When CH₂CHCHCH₂(ads) on Ru(0001) is calculated with optB88-vdW//rev-vdW-DF2 (remark: the same calculation in rev-vdW-DF2 missed its lab check on binding energies), the adsorption free energy in the harmonic approximation at 200 °C and 10 Pa is -0.96 eV, the adsorption free energy in the harmonic approximation at 300 °C and 10 Pa is -0.68 eV and the adsorption free energy in the harmonic approximation at 400 °C and 10 Pa is -0.40 eV. When the Σ3 (551̄)//(117) asymmetric [11̄0] tilt boundary of a rock-salt TiN bicrystal is calculated with RPBE (remark: not checked against measurements; a lower structure may exist), the grain-boundary energy, γGB is 1.667 J/m2. When tricarbonyl(trimethylenemethane)ruthenium adsorbed on a full inhibitor layer of butylphosphonic acid (bound by BuPO3H2 → PC4H10O3* + H*; 3.8 per nm²) on bare C54-TiSi2(001) (1.57 nm² cell) is calculated with r²SCAN+rVV10 (remark: not checked against measurements; the slab has a lower form), the energy of molecular adsorption, with negative values meaning bound is -0.73 eV. We ran PBEsol on tetragonal Cu₆BaAs₂ (P4/mmm) (after r2SCAN structural relaxation) and found that its Sharvin conductance per unit area through the (001) plane is 0.326 ×10¹⁵ S/m², its Sharvin conductance per unit area through the (100) plane is 0.477 ×10¹⁵ S/m², its Sharvin conductance per unit area through the (110) plane is 0.539 ×10¹⁵ S/m², its Sharvin conductance per unit area through the (101) plane is 0.481 ×10¹⁵ S/m² and its Sharvin conductance per unit area through the (111) plane is 0.530 ×10¹⁵ S/m². We ran r2SCAN on an H atom (of a hydroxyl; nearest O at 0.970 and 2.42 Å; its O has In at 2.16 Å (which has 6 O), In at 2.45 Å (6 O)) at interstitial H (charge +1; as a hydroxyl; nearest metals In at 2.5 Å, In at 2.7 Å, Ga at 3.0 Å, In at 3.2 Å and In at 3.3 Å) in amorphous oxide with a metal composition of In:Ga:Zn = 1:4:1 (remark: such values missed their lab check, which had only other elements; a learned potential made the glass) and found that its nuclear quadrupole coupling constant C_Q of ²H is 0.289 MHz and its quadrupolar asymmetry parameter ηQ is 0.08. When gaseous MnI(CO)4⁺ (sextet, cation of: tetracarbonyliodomanganese) is calculated with PBE0-D3(BJ)//ωB97X-D3(BJ) (remark: a ground state's spin is unsure), the electronic spin-state splitting E_quartet − E_sextet is 0.02 eV. When baddeleyite-type (P21/c) HfO₂ with 1.56% of O sites left empty and no charge compensation of the vacancies (epitaxially constrained to the polar phase's +2% biaxially strained (001) plane, in its own most stable orientation, Hf₃₂O₆₃ cell) is calculated with r²SCAN+rVV10, the average Bader charge of Hf is 2.68 e and the average Bader charge of O is -1.36 e. We ran a mean-field microkinetic model on r²SCAN+rVV10//rev-vdW-DF2 (worse than guessing on published processes) on thermal atomic layer deposition of CoSi₂ from Co(CO)₃(NO) followed by SiH₃N(CH₃)₂ on the Si-terminated CoSi₂(111) surface (doses: 10 Pa for 2 s then 100 Pa for 10 s, with 5 s purges) (remark: this model missed its lab check; the model has no sink for the precursor's carbon, so any that stays limits growth; saturation is unsure, as dense layers rebuild the surface; no growth of CoSi2, with solid C favoured; that may be false, as this functional puts deposition too far uphill; not yet steady) and found that its net per-cycle Co growth at 300 °C is 0.055 atoms/nm² and its net per-cycle Si growth at 300 °C is 0.11 atoms/nm². When a pair made of a vacancy on the O sublattice and the H interstitial in hafnon (hafnium silicate) (charge -2, spin 1/2, about C1 symmetry, nucleus: Hf with 1 H at 1.86 Å and 6 O at 2.20 to 2.64 Å, with the most spin) is calculated with PBEsol on HSE06 geometries, the atomic spin population (Voronoi partitioning) is 0.326 electrons. We ran rev-vdW-DF2 on the surface reaction SiH₂F₂* → SiH₂F* + F* on the Si-terminated PtSi(011) surface (axes b < a < c) and found that its breaking F-Si bond distance at the TS is 1.87 Å, its ν‡ (magnitude of the imaginary frequency, fixed slab) is 223 cm-1, its q_Bader(ads) at the TS is -0.28 e and its change in forward activation energy on including zero-point energy is -0.04 eV. When aqueous Si-O scission with HF as the etching species (Si(OH)₃-OSi(OH)₃ cluster for SiO₂) (plus 3 explicit H2O, etchant conc. 1 M, proceeding associatively) is calculated with ωB97M-V/C-PCM//B3LYP-D4 (remark: this method missed its lab check), the Gibbs free energy barrier at 25 °C (largest rise from the reactants or any preceding minimum) is 62.7 kJ mol⁻¹ and the log10 k (Eyring, per bond, k in s⁻¹, 25 °C, 1 M etchant) is 1.8. We ran ωB97X-D3(BJ) on gaseous Cu(C2H4)⁻ (singlet, in loosely held pieces, anion of: (ethylene)copper) and found that its Hirshfeld charge of the copper atom is -0.89 e. When a vacuum-separated HfO₂ (110) slab containing 8 cation planes and constructed from the non-centrosymmetric orthorhombic structure (space group Pca2_1) (polar axis along c, 3 O replaced by NH on each surface per 36 Å² cell) is calculated with LDA on r²SCAN+rVV10 geometries (remark: not checked against measurements; sensitive to the arrangement of H), the magnitude of the vacuum-level offset between the two faces is 0.01 eV. We ran r2SCAN on oxygen vacancy in amorphous indium–gallium oxide (In:Ga atomic ratio 1:1) (structure 3, 180 atoms per cell) (remark: a learned potential made the glass; not checked against measurements; corrected for the glass's own relaxation) and found that its effective long-range hopping barrier with the deepest site as energy zero, charge +2 is 1.76 eV. We ran PBE0-D3(BJ)//ωB97X-D3(BJ) on the gas-phase dissociative ionization e⁻ + SiH3(dmae) → SiH2(dmae) + H⁺ + 2 e⁻ (dmae: 2-dimethylaminoethoxo) (remark: not checked against measurements) and found that its thermochemical threshold Eth(0 K) is 17.24 eV. When a single Ni adatom on W(110) is calculated with transition-state theory on PBEsol with r²SCAN+rVV10's prefactor (remark: the same calculation in r2SCAN+rVV10 missed its lab check on barriers), the single-path hopping rate in the most favourable direction at 25 °C is 2700 s⁻¹, the single-path hopping rate in the most favourable direction at 100 °C is 140000 s⁻¹, the single-path hopping rate in the most favourable direction at 250 °C is 1.3e+07 s⁻¹ and the single-path hopping rate in the most favourable direction at 400 °C is 1.5e+08 s⁻¹.